[PBEsol] GaAl2Sb2As (space group P3m1, #156): density ρ = 4.507 g cm⁻³, ⟨dNN⟩ = 2.563 Å, a = 4.252 Å, c-axis length = 10.40 Å, mean bond length between the Sb site and its 4 nearest neighbours = 2.639 Å
[r2SCAN] ordered Ga0.5Al0.5P (space group Pmc21, #26): density ρ = 3.232 g cm⁻³, ⟨dNN⟩ = 2.362 Å, a = 3.855 Å, b-axis lattice constant = 6.665 Å, c-axis length = 6.344 Å, mean bond length between the P site and its 4 nearest neighbours = 2.365 Å
[PBE] GeSi4C5 (space group R3m): density ρ = 3.758 g cm⁻³, ⟨dNN⟩ = 1.904 Å, a = 3.126 Å, c-axis length = 38.38 Å, mean bond length between the Ge site and its 4 nearest neighbours = 1.955 Å
[rev-vdW-DF2] ZnMnO2 (space group P4mm, #99): density ρ = 5.323 g cm⁻³, ⟨dNN⟩ = 1.982 Å, a = 3.876 Å, c-axis length = 3.163 Å, mean bond length between the Mn site and its 4 nearest neighbours = 1.946 Å
[PBEsol] Na3TaNb2O9 (space group Cmmm, #65): density ρ = 5.228 g cm⁻³, ⟨dNN⟩ = 2.129 Å, a = 5.579 Å, b-axis lattice constant = 16.74 Å, c-axis length = 3.945 Å, mean bond length between the Na site and its 12 nearest neighbours = 2.789 Å
[r2SCAN] Ti3Mo3C2O4 (space group P-3m1, #164): density ρ = 6.973 g cm⁻³, ⟨dNN⟩ = 2.173 Å, a = 2.892 Å, c-axis length = 17.08 Å, mean bond length between the O site and its 6 nearest neighbours = 2.230 Å
[PBE] Cd2HfSiN4 (space group Pc, #7): density ρ = 7.227 g cm⁻³, ⟨dNN⟩ = 1.961 Å, a = 5.612 Å, b-axis lattice constant = 6.995 Å, c-axis length = 5.707 Å, β (conventional cell) = 90.42 deg
[PBEsol] Mg3Pb5O8 (space group Imm2, #44): density ρ = 6.847 g cm⁻³, ⟨dNN⟩ = 2.098 Å, a = 5.639 Å, b-axis lattice constant = 5.670 Å, c-axis length = 18.77 Å, mean bond length between the Mg site and its 4 nearest neighbours = 1.994 Å
[PBEsol] ScBiAl2O6 (space group R32, #155): density ρ = 6.623 g cm⁻³, ⟨dNN⟩ = 1.955 Å, a = 5.248 Å, c-axis length = 12.73 Å, mean bond length between the Sc site and its 12 nearest neighbours = 2.627 Å
[LDA] Ni3In4 (space group I4/mmm, #139): density ρ = 9.535 g cm⁻³, ⟨dNN⟩ = 2.661 Å, a = 3.052 Å, c-axis length = 23.76 Å, mean bond length between the Ni site and its 12 nearest neighbours = 2.793 Å
[PBE] CoAl (space group P-6m2, #187): density ρ = 5.802 g cm⁻³, ⟨dNN⟩ = 2.467 Å, a = 2.737 Å, c-axis length = 3.790 Å, mean bond length between the Al site and its 12 nearest neighbours = 2.602 Å; vs experiment: CoAl (Pm-3m): density 6.1 g/cm³
[PBE] YAg2P2 (space group I4/mmm, #139): density ρ = 6.493 g cm⁻³, ⟨dNN⟩ = 2.631 Å, a = 3.941 Å, c-axis length = 12.07 Å, mean bond length between the Ag site and its 4 nearest neighbours = 2.690 Å
[PBE] In2PAs (space group R3m): density ρ = 4.973 g cm⁻³, ⟨dNN⟩ = 2.608 Å, a = 4.294 Å, c-axis length = 21.05 Å, smallest separation between any indium atom and another atom = 2.584 Å
[PBE] ordered Mg0.5Cd0.5Te (space group P3m1, #156): density ρ = 4.599 g cm⁻³, ⟨dNN⟩ = 2.834 Å, a = 4.644 Å, c-axis length = 7.577 Å, mean bond length between the Te site and its 4 nearest neighbours = 2.843 Å
[PBEsol] YScGa2N4 (space group R-3m, #166): density ρ = 6.189 g cm⁻³, ⟨dNN⟩ = 2.205 Å, a = 3.192 Å, c-axis length = 30.04 Å, mean bond length between the Ga site and its 6 nearest neighbours = 2.183 Å
[PBEsol] InGa3Al3Sb7 (space group Cm): density ρ = 5.019 g cm⁻³, ⟨dNN⟩ = 2.664 Å, a = 14.52 Å, b-axis lattice constant = 4.382 Å, c-axis length = 13.15 Å, β (conventional cell) = 95.77 deg